Task: estimate the DFT (r2SCAN) result for V_Si–N_Si in Si.
Answer: binding energy (positive if they attract) (N_Si(+1) + v_Si(0) → N_Si–v_Si(+1)) 2.19 eV, binding energy (positive if they attract) (N_Si(0) + v_Si(0) → N_Si–v_Si(0)) 2.30 eV and binding energy (positive if they attract) (N_Si(0) + v_Si(-1) → N_Si–v_Si(-1)) 2.22 eV

Task: estimate the DFT (r2SCAN) result for hexagonal La5Ge3(10-10) surface (P63/mcm) (outermost layer LaGe, subsurface La).
Answer: work function 2.54 eV